First-principles data

## Ti₄GeSb₇ (space group Pm), neutral vacancy on the Ti sublattice (VTi) (site 3 of 4), 24 atoms per supercell
LDA results
density of states N(E) averaged over approximately EF ± 0.4 eV: 0.523 states/eV per atom

## sphalerite ZnTe, (110) face, thickness t = 12.8 Å
LAK results
computed minimum direct energy gap: 2.271 eV
experimental value: bulk ZnTe (cubic, F-43m): band gap 2.26 eV (300 K)

## TiRh₂Si (space group I4/mmm), (100) face, thickness t = 7.8 Å
HSE12s+SOC results
density of states N(E) averaged over approximately EF ± 0.2 eV: 0.431 states/eV per atom

## Y₂IrGa₃ (space group P6₃/mmc), Ge on the Ga site (GeGa), substitution level 1/18
BLYP results
remark: doubtful: it includes the strain energy of another functional's geometry
substitution energy E_sub: 0.52 eV

## Sc₃Cu₄Si₄ (space group C2/m), neutral vacancy on the Cu sublattice (VCu), 33 atoms per supercell
PBEsol results
density of states N(E) averaged over approximately EF ± 0.4 eV: 0.319 states/eV per atom

## Pd₂AuSn (space group P4/mmm), neutral Pd-on-Sn antisite (PdSn), 32-site supercell, all Δμ = 0 relative to the elemental phases
MACE-MPA-0 (machine-learned potential) results
ΔEf: 0.86 eV

## SrAsP₂ (space group P1̄)
PBEsol results
bulk modulus B: 49 GPa

## Sr₂MgAu (space group P4/mmm), (110) face, thickness t = 10.8 Å
r2SCAN results
density of states N(E) averaged over approximately EF ± 0.2 eV: 0.781 states/eV per atom

## Nb₂VC₂ (space group P4/mbm)
r2SCAN results
E_f: -0.42 eV atom⁻¹

## Fr₂AsCl₅ (space group I4mm), S on the Cl site (SCl) (site 2 of 2), substitution level 1/20
PBEsol results
total spin moment ms of the cell: 1 Bohr magnetons
maximum local spin moment: 0.207 Bohr magnetons

## Hf3GaC (space group Cmcm), neutral Hf-on-Ga antisite, 30-atom cell, from the pure elements
r2SCAN results
ΔEf: 2.84 eV

## CoI₂O₆ (space group P2₁), (100) face, thickness t = 10.8 Å
HSE06 results
avg. NN distance rNN: 1.825 Å
height difference between the highest and lowest nuclei in the film: 11.08 Å
minimum distance between any two atoms: 1.763 Å

## ScAlTe₃ (space group R3̄)
r2SCAN results
E_f: -0.89 eV atom⁻¹

## Pd₂AuIn₂ (space group P4/mbm)
PBEsol results
E_f: -0.40 eV atom⁻¹

## FeCo₄ (space group R3̄m), (0001) face, thickness t = 12.0 Å
PBEsol results
work function Φ: 4.47 eV

## Sr3Mg9Zn2 (space group Immm), neutral Sr vacancy (17-fold site), 42-atom cell
r2SCAN results
density of states N(E) averaged over approximately EF ± 0.4 eV: 0.509 states/eV per atom

## Zr₄AuN₃ (space group P6₃/mmc)
r2SCAN+SOC results
density of states N(E) averaged over approximately EF ± 0.4 eV: 0.382 states/eV per atom

## Cd₃Al₂GaBi₃Te₃ (space group Cm)
r2SCAN results
E_f: -0.28 eV atom⁻¹

## NiCuAl₂ (space group Fm3̄m), (110) face, thickness t = 8.2 Å
HSE06 results
computed energy gap: 0.00 eV

## Te₂SeO₇ (space group Pmn2₁), 2D sheet, 1L
r2SCAN+D3(BJ) results
avg. NN distance rNN: 1.778 Å
vertical distance between the top and bottom atoms: 9.536 Å
cell parameter a: 4.758 Å
cell length b: 8.439 Å

## CsSnF₃ (space group Pnma), (010) face, thickness t = 6.8 Å
HISS+SOC results
computed minimum direct energy gap: 3.942 eV

## Ta₃W (space group R3̄m), neutral vacancy on the W sublattice (VW), 32 atoms per supercell
r2SCAN results
average outward displacement of the defect's nearest neighbors: -0.104 Å
max. displacement of host atoms: 0.137 Å

## Ba₂Zn₂Al (space group C2/m), (010) face, thickness t = 9.9 Å
HSE06 results
density of states N(E) averaged over approximately EF ± 0.2 eV: 0.492 states/eV per atom

## TaW2S5Se (space group Cm)
LDA (VWN) results
density of states N(E) averaged over approximately EF ± 0.4 eV: 0.381 states/eV per atom

## MnTeMoO6, sheet
HSE06 results
computed largest spacing between adjacent energy levels near the Fermi level: 2.664 eV
computed HOMO-LUMO energy gap ΔEHL: 2.664 eV
maximum local spin moment: 4.370 Bohr magnetons

## A15 Cr, substitutional Ni (NiCr) (14-fold site), substitution level 1/32
r2SCAN results
density of states N(E) averaged over approximately EF ± 0.4 eV: 0.792 states/eV per atom

## Li₂MgIr (space group P4̄3m), Ca on the Mg site (CaMg) (next to 4 Ir, 4 Li and 6 Mg), substitution level 1/8
r2SCAN-L results
density of states N(E) averaged over approximately EF ± 0.4 eV: 0.334 states/eV per atom

## Ti4Co7Ge6 (space group Im-3m), Li substituting for Co (6-fold site), 1 in 14
r2SCAN results
density of states N(E) averaged over approximately EF ± 0.4 eV: 0.771 states/eV per atom

## AgCu (space group P4/nmm), (101) face, thickness t = 8.3 Å
r2SCAN+D3(BJ) results
density of states N(E) averaged over approximately EF ± 0.2 eV: 0.302 states/eV per atom

## Sc₂Te₃ (space group P1̄)
HSE06 results
computed largest spacing between adjacent energy levels near the Fermi level: 0.921 eV
computed HOMO-LUMO energy gap ΔEHL: 0.921 eV

## Ti₅CuSb₂ (space group C2/c), Li on the Cu site (LiCu), substitution level 1/4
PBEsol+DMFT results
largest persistent d-electron local moment in the paramagnet: 0.305 Bohr magnetons
largest equal-time local magnetic moment of any d shell: 1.709 Bohr magnetons

## C54 RuAl₂, (001) face, thickness t = 6.6 Å
optB86b-vdW results
work function Φ: 4.62 eV